First-principles data

| formula | space group | case | functional | result |
|---|---|---|---|---|
| Cd3PbSe4 | Pm-3m, #221 | - | GGA-PBEsol | near-Fermi-level density of states (DOS, window half-width ≈ 0.2 eV) 0.151 states/eV per atom; isotropic shear modulus μ (Hill approximation) 28.58 GPa; Young's modulus E in the Hill approximation 74.82 GPa; elastic stiffness coefficient c11 120.2 GPa; elastic stiffness coefficient c12 37.89 GPa; elastic stiffness coefficient c44 22.30 GPa |
| NaKSe | Cmme, #67 | in the NaAgSe lattice | GGA-PBEsol | near-Fermi-level density of states (DOS, window half-width ≈ 0.2 eV) 0.177 states/eV per atom |